We ran PBEsol+D3(BJ) on Hf2NbMo3 (#166) (+1% biaxial strain in the (0001) plane) and found that its volume per atom is 17.6 Å3/atom.
When Al7Sb5As2 (#160) (at 3 GPa) is calculated with r²SCAN, the volume per atom is 26.4 Å3/atom.
When NpS (Fm-3m) is calculated with r²SCAN, the density of electronic states g(E) within roughly 0.2 eV on either side of the Fermi level is 1.826 states/eV per atom, the mean Fermi speed is 1.650 10⁵ m/s, the near-EF spin polarization is 71.12 % and the largest local spin magnetic moment μ_spin is 3.629 μB. Experiment gives it an ordered moment of 0.9 μB (NaCl type, for Np).
When HfZrTi2S4Se4 (#12) (at 4 GPa) is calculated with HSE06+D3(BJ), the volume per atom is 19.3 Å3/atom.
When C18H14O2Se2 (#2) (+1.5% biaxial strain in the (010) plane, other dimensions held) is calculated with evGW0@r2SCAN, the calculated band gap is 2.22 eV.
We ran GAM on SbGa2NAs2 (Imm2) and found that its ΔHf is 0.20 eV atom⁻¹.
We ran r2SCAN+rVV10+SOC on C2H7NS (#9) and found that its harmonic average of the effective mass of holes over crystal directions is 1.296 m_0.
When AlSc2InN4 (P2/m) is calculated with GW (G0W0@PBE), the calculated band gap is 2.54 eV.
When IrCo6Ni5 (#65) (+1.5% uniaxial strain along [001]) is calculated with HISS, the net magnetic moment μ is 1.37 μ_B/atom.
When Y2TiAu6 (P6/mmm) is calculated with HISS, the net magnetic moment μ is 0.19 μ_B/atom.
When TlInAl2Po4 (P4/nbm) is calculated with HSE, the calculated band gap is 0.22 eV.
When CdSnSSe (#25) (at 4 GPa) is calculated with optB86b-vdW, the density of electronic states g(E) within roughly 0.2 eV on either side of the Fermi level is 0.274 states/eV per atom.
We ran vdW-DF3-opt2 on Sc2Ir3PdSi4 (P-4m2) and found that its volume per atom is 15.9 Å3/atom.
When Mn5Fe2Ni7 (#123) (+1.2% biaxial strain in the (001) plane) is calculated with SevenNet-l3i5 (machine-learned potential), the volume per atom is 12.1 Å3/atom.
When MoPtSe3Te (#8) is calculated with PET-OMAD-S (machine-learned potential) (remark: doubtful: it includes the strain energy of another functional's geometry), the ΔHf is -0.29 eV atom⁻¹.
We ran DFT-LDA on Ti2CoAu (#123) and found that its density of electronic states g(E) within roughly 0.2 eV on either side of the Fermi level is 1.388 states/eV per atom, its mean Fermi speed is 2.580 10⁵ m/s and its largest local spin magnetic moment μ_spin is 0.002 μB.
When AgAl2Te4 (#111) is calculated with AM05, the ΔHf is -0.25 eV atom⁻¹.
We ran vdW-DF-cx on MgCd3Ga5 (#42) (+1.2% shear strain between [100] and [001]) and found that its density of electronic states g(E) within roughly 0.2 eV on either side of the Fermi level is 0.362 states/eV per atom.
We ran PET-OMAD-S (machine-learned potential) on La4Au3Li (Pmm2) (remark: doubtful: it relaxed to a cell whose proportions differ from the given one's by over 8%) and found that its ΔHf is -0.60 eV atom⁻¹.
We ran LDA+U on Zr3TiO8 (P-43m) (+1.2% biaxial strain in the (001) plane) and found that its calculated band gap is 3.55 eV.
When CrHfF6 (I4/mmm) (at 6 GPa) is calculated with PBEsol+DMFT, the maximum PM-phase persistent d-shell moment is 3.906 μB and the largest instantaneous d-shell moment m_inst is 3.929 μB.
We ran r²SCAN on YAgO3 (R-3c) and found that its n at 589 nm is 1.576, its n at 193 nm is 2.319 and its extinction coefficient at 193 nm is 0.805.
We ran PBEsol+D3 on CaOF (#12) (remark: doubtful) and found that its harmonic average of the effective mass of holes over crystal directions is 7.761 m_0.
When gold diantimonide (#225) (on the lattice of AuAl2) is calculated with GGA-PBEsol (remark: without LO-TO splitting), the highest optical phonon frequency at Γ is 211 cm-1.
When CdGeIn2O5 (#156) is calculated with r2SCAN+rVV10 (remark: doubtful: two programs disagree under rev-vdW-DF2), the c is 12.35 Å.
We ran TASK on ZrSn2PtS8 (#156) (+3% uniaxial strain along [1-100]) and found that its calculated Eg^dir is 1.720 eV.
We ran optPBE-vdW on Mg2SiTe4 (I-42m) and found that its shear modulus (VRH average) is 10.09 GPa, its aggregate Young's modulus Y (VRH) is 26.53 GPa, its elastic stiffness constant C11 is 36.68 GPa, its elastic stiffness constant C12 is 13.62 GPa and its elastic stiffness constant C13 is 21.42 GPa.
When tantalum(V) oxide (#65) (+1.8% shear strain between [001] and [100]) is calculated with HSE, the ⟨dNN⟩ is 1.931 Å, the shortest Ta–X distance (X in the first shell) is 1.897 Å and the d_max from Ta to its first coordination shell is 2.198 Å.
When MgInGaSiO6 (R3) is calculated with MACE-MPA-0 (machine-learned potential), the shear modulus (VRH average) is 88.36 GPa, the aggregate Young's modulus Y (VRH) is 225.8 GPa, the elastic stiffness constant C11 is 338.0 GPa, the elastic stiffness constant C12 is 139.5 GPa, the elastic stiffness constant C13 is 82.12 GPa and the elastic stiffness constant C33 is 265.7 GPa.
We ran SevenNet-0 (machine-learned potential) on Sc3TiPd12 (#164) and found that its B0 is 144 GPa.
When Ti3Si4Ge2 (#5) is calculated with r²SCAN, the ΔHf is -0.44 eV atom⁻¹.
We ran PET-OMat-S (machine-learned potential) on Zr2PtNiSi4 (#6) (+1.5% biaxial strain in the (100) plane) and found that its volume per atom is 16.3 Å3/atom.